stannite Cu2ZnGeS4 (space group I-42m), V substituting for Ge, 1 in 4; HSE06 hybrid DFT; calculated gap between the highest occupied and lowest unoccupied levels: 0.933 eV; total magnetization of the cell: 1 μB; maximum local spin moment: 1.210 μB
wurtzstannite CZTS, tantalum incorporated on the tin sublattice (TaSn), substitution level 1/4; PBE0; calculated gap between the highest occupied and lowest unoccupied levels: 1.218 eV; total magnetization of the cell: 1 μB; maximum local spin moment: 0.563 μB
In6ReO12 (space group R-3), neutral O vacancy (4-fold site), 38-atom cell; HSE06 hybrid DFT; calculated gap between the highest occupied and lowest unoccupied levels: 1.579 eV; total magnetization of the cell: 2 μB; maximum local spin moment: 0.852 μB
Ca3VN3 (space group Cmcm, No. 63), cobalt incorporated on the vanadium sublattice (Co_V), substitution level 1/4; DFT (PBEsol); calculated gap between the highest occupied and lowest unoccupied levels: 0.137 eV
Cu2PtC6N8H6 (space group P-3m1, No. 164), neutral vacant hydrogen site (VH), 69-atom simulation cell; HISS; calculated gap between the highest occupied and lowest unoccupied levels: 3.365 eV; total magnetization of the cell: 1 μB; maximum local spin moment: 0.451 μB
Sr2RuAgO6 (space group R3, No. 146); DFT (PBEsol); calculated gap between the highest occupied and lowest unoccupied levels: 0.000 eV
Ga7AlAsSb7 (space group R3m); DFT (PBEsol); calculated gap between the highest occupied and lowest unoccupied levels: 0.000 eV
antiperovskite Ba3SnO (space group Pm-3m, No. 221); HSE06 hybrid DFT; calculated gap between the highest occupied and lowest unoccupied levels: 0.000 eV
chalcopyrite zinc tin arsenide, nickel incorporated on the zinc sublattice (NiZn), substitution level 1/8; DFT-LDA (remark: doubtful: the moment doesn't fit the electron count, so bands are partly filled on this k-mesh); calculated gap between the highest occupied and lowest unoccupied levels: 0.000 eV
CsMnO6At (space group P312, No. 149), neutral cesium self-interstitial (Cs_i), 27-atom simulation cell; HSE06 hybrid DFT; calculated gap between the highest occupied and lowest unoccupied levels: 0.000 eV; total magnetization of the cell: 8 μB; maximum local spin moment: 2.853 μB
rock-salt SnSe (space group Fm-3m), neutral Sn-on-Se antisite, 32-atom cell; r2SCAN meta-GGA; calculated gap between the highest occupied and lowest unoccupied levels: 0.000 eV
Cr5Al (space group Cmmm, No. 65), germanium incorporated on the aluminum sublattice (GeAl), substitution level 1/4; r2SCAN+rVV10 (remark: doubtful); calculated gap between the highest occupied and lowest unoccupied levels: 0.000 eV